Crystal  Space group  System  Method  Remark  Substitution energy E_sub [eV]
β-Bi2Pd  -  Sb at the Bi position (Sb_Bi), under -1.2% of biaxial strain in the (001) plane, 1 in 18  rev-vdW-DF2  doubtful: it includes the strain energy of another functional's geometry  0.0
GeSi4  Cm, monoclinic  Sn at the Ge position (Sn_Ge) (site 2 of 2), 1 in 6  PBEsol  -  0.5
PtNiCu6  P4/mmm, tetragonal  Ga at the Ni position (Ga_Ni), 1 in 4  LDA  doubtful: it includes the strain energy of another functional's geometry  -0.8
Sn2SiGe3  P3m1  Ga substituting for Sn (site 2 of 2), 1 in 8  optB88-vdW  doubtful: it includes the strain energy of another functional's geometry  -0.2
CaCH2O3Cl  C2/m  La substituting for Ca, 1 in 4  SevenNet-l3i5 (machine-learned potential)  -  -1.0
Zr3TaC4  Pm-3m, cubic  Hf at the Zr position (Hf_Zr), 1 in 12  LDA  doubtful: it includes the strain energy of another functional's geometry  -0.2
MoSSe  P-6m2, hexagonal  As at the Se position (As_Se), under +2% of biaxial strain in the (0001) plane, 1 in 8  PET-OMat-S (machine-learned potential)  doubtful: it includes the strain energy of another functional's geometry  1.3
nickel(II) oxide  R-3m, rhombohedral  Sb at the Ni position (Sb_Ni), 1 in 14  PBEsol  -  1.3
TaSiC2  P3m1, trigonal  Nb at the Ta position (Nb_Ta) (site 1 of 2), under +1.5% of biaxial strain in the (0001) plane (on the ordered crystal's own axes), 1 in 8  PET-OMat-S (machine-learned potential)  -  0.3
BaHfNi4Al6  P6/mmm  Co substituting for Ni (site 1 of 2), 1 in 12  PBE  doubtful: it includes the strain energy of another functional's geometry  0.7
stannite Cu2HgSiTe4  I-42m  Al substituting for Si, 1 in 4  PET-MAD-S 1.6 (machine-learned potential)  -  -1.2
h-scandium nitride  P6_3/mmc, hexagonal  Sb at the N position (Sb_N), 1 in 16  r2SCAN  -  7.9
Ge9Si  R3m, rhombohedral  Sb at the Ge position (Sb_Ge) (site 4 of 9), 1 in 36  PBE+D3  doubtful: it includes the strain energy of another functional's geometry  0.6
BiSb3  R3m  Ge substituting for Sb (next to 6 Sb), 1 in 21  PET-OMAD-S (machine-learned potential)  -  0.3
KMgP  P4/nmm, tetragonal  Sr at the K position (Sr_K), 1 in 8  SevenNet-0 (machine-learned potential)  -  -0.7
TiSnS2Se2  P2/m, monoclinic  Sb at the Sn position (Sb_Sn), 1 in 4  PBE+D3(BJ)  -  0.4
In3Ga2AlSb6  P3m1, trigonal  Mg at the In position (Mg_In) (site 3 of 3), 1 in 9  r2SCAN  -  0.0
CoNi3Si8  Pmmm, orthorhombic  Mn at the Ni position (Mn_Ni) (site 1 of 2), 1 in 6  PET-OMat-S (machine-learned potential)  -  0.5
wittichenite Cu3BiS3  -  Cl at the S position (Cl_S) (site 2 of 3), 1 in 12  PBEsol  doubtful: it includes the strain energy of another functional's geometry  0.3
strontium hafnate  Pnma, orthorhombic  Zr at the Hf position (Zr_Hf), 1 in 8  PBEsol  -  0.2
aluminum oxide  R3m, rhombohedral  Zn at the Al position (Zn_Al) (5-fold site), 1 in 14  PET-OMat-S (machine-learned potential)  -  6.0
Ga2NP  P-4m2, tetragonal  O at the N position (O_N), 1 in 8  LDA  -  -1.9
W4GeSi7  Amm2  Zn substituting for Si (site 1 of 5), 1 in 21  MACE-MPA-0 (machine-learned potential)  -  1.2
2H-tungsten ditelluride  -  As at the Te position (As_Te), 1 in 16  PBE  doubtful: it includes the strain energy of another functional's geometry  0.6
TaSnS4  -  Bi at the Ta position (Bi_Ta) in a sheet, 1 in 6  PET-OMat-S (machine-learned potential)  -  2.4
SnGe2SeTe2  P3m1, trigonal  P at the Se position (P_Se), 1 in 4  rev-vdW-DF2  -  1.0
W3GeSi5  Fmm2  In substituting for Si (next to 3 Ge, 2 Si and 5 W), 1 in 15  PET-OMat-S (machine-learned potential)  -  2.3
zinc-blende GaSb  F-43m  Zn substituting for Ga, 1 in 16  PBE  doubtful  0.3
SnGe  F-43m, cubic  B at the Sn position (B_Sn), 1 in 16  optB88-vdW  doubtful: it includes the strain energy of another functional's geometry  1.2
YAl3N4  C2/m  Ga substituting for Al (6-fold site), 1 in 12  PBE  -  2.2
NbSiC2  P3m1, trigonal  Sc at the Nb position (Sc_Nb) (site 2 of 2), 1 in 8  r2SCAN  -  -0.1
Bi2RuScO6  R3, rhombohedral  Si at the Bi position (Si_Bi) (site 1 of 2), 1 in 6  MACE-MPA-0 (machine-learned potential)  -  -1.5